DFT results

Ga3LaCa (Cmcm) was studied in r2SCAN meta-GGA, where its rigidity modulus equals 42 GPa and its modulus of elasticity in tension equals 101 GPa.
the monolayer α-In2Se3 (octahedral In down)/Zn(0001) interface was studied in r2SCAN+rVV10, where its unrelaxed work of adhesion equals 0.550 J m-2, its interfacial separation d_int equals 2.93 Å, its work function Φ of the contact equals 4.37 eV and its ΔE_vac on adding the sheet equals -0.571 eV.
ZrSi2 on InAs(001) was studied in r2SCAN meta-GGA, where its interface energy equals 0.0704 J m-2.
Ta(110)/B-type pentoxide-type Ta2O5(100) was studied in r2SCAN+rVV10 (remark: this method failed a lab check: a work of adhesion's change between two substrates), where its work of interfacial separation per unit area equals 2.47 J m-2, its work of adhesion (lesser of the work of separation and twice the metal surface energy) equals 2.47 J m-2 and its contact angle equals 97.9 deg.